1. Si(111), with one H on each top Si atom, ordered monolayer of the alkyne C12H5F17 (Si-H* + R-C≡CH → Si-CH=CHR*, R = 1H,1H,2H,2H-perfluorodecyl), 2.23 molecules per nm², 2 per cell: r²SCAN+rVV10 on rev-vdW-DF2 geometries (remark: this kind of calculation missed its lab check; such changes were mostly too negative) surface-dipole contribution to the work function change on coating (vacuum-level step, no band bending) -0.24 eV